bare Ru(0001) versus amorphous Si3N4 with surface densities of 4.3 nm⁻² NH2 and 4.3 nm⁻² NH, initial uptake of bis(2,4-dimethylpentadienyl)ruthenium after the inhibitor acetylacetone (enol) (100 Pa; a full layer wherever it stays), precursor partial pressure 10 Pa by transition-state theory on r²SCAN+rVV10 (no better than guessing on published processes) (remark: this method missed its lab check on sticking probabilities; first steps on ideal surfaces, not a film's selectivity; one patch of a glass that a learned potential made; the slab has a lower form; this approach missed its lab check on selectivity; uptake on Ru(0001) may be too high) -> log10 of the ratio of the uptake rate on Ru(0001) to that on Si3N4 at 150 °C 2.9, log10 of the ratio of the uptake rate on Ru(0001) to that on Si3N4 at 250 °C 0.6, log10 of the ratio of the uptake rate on Ru(0001) to that on Si3N4 at 350 °C -0.5